First-principles data

r2SCAN+rVV10 run on alpha-MoHg2O4 finished: density = 8.27 g/cc, E_hull (compound itself excluded from the hull) = 13 meV/atom, cohesive energy (E_coh) = 4.09 eV atom⁻¹
DFT (r2SCAN) run on Sc2CBr (space group P63/mmc) finished: net magnetization = 0.00 μ_B/atom
DFT (r2SCAN) run on Au2NiCa (space group Cmcm) finished: E_f = -0.44 eV atom⁻¹
DFT (r2SCAN) run on CdBaSiTe4 (space group I-4) finished: electronic contribution to the dielectric constant from r2SCAN = 7.09
r2SCAN+rVV10 run on HgPt2Te4 (space group Fd-3m) finished: volume = 27.9 Å³/atom
HSE06 with spin-orbit coupling run on α-HfNI finished: difference between the minimum direct gap and the fundamental gap (HSE06+SOC) = 0.00 eV
DFT (r2SCAN) run on Na3CuO2 (space group Ibam) finished: E_f = -1.23 eV atom⁻¹
r2SCAN+rVV10 run on SICl2 (space group C2/m) finished: calculated minimum direct energy gap = 1.81 eV
DFT (r2SCAN) run on BiMg4LiSb2 (space group R-3m) finished: net magnetization = 0.00 μ_B/atom
Boltzmann equation in PET-OMat, on a structure that the potential relaxed and DFT didn't run on NbNd3O7 (space group Cmc21), temperature: 300 finished: MLIP-BTE fraction of phonon thermal conductivity arising from intermode tunneling at 300 K = 25 %, four-phonon scattering fraction for heat-carrying phonons at 300 K (BTE, MLIP) = 8 %, thermal-conductivity-weighted median phonon mean free path at 300 K from the BTE with a machine-learning interatomic potential = 13.4 nm
DFT (r2SCAN) run on ThTc2Si2 (space group I4/mmm) finished: e-ph-limited resistivity at 300 K, minimised over current direction = 33.80 uOhm cm, resistivity anisotropy ρ_max/ρ_min = 1.26, ρph(77 K) from Ziman's formula with r2SCAN = 6.98 uOhm cm, temperature coefficient of resistivity (TCR) due to electron-phonon scattering at 300 K, calculated with r2SCAN = 0.361 % per K, Drude mean free time of electrons at 300 K from the r2SCAN functional = 6.1 fs, Drude plasma frequency calculated with r2SCAN = 4.51 eV
DFT (PBE) run on PdNi2Si (space group I4/mcm) finished: density = 8.56 g/cc, E_hull (compound itself excluded from the hull) = 71 meV/atom, cohesive energy (E_coh) = 4.88 eV atom⁻¹, DOS at the Fermi level = 0.28 per eV per atom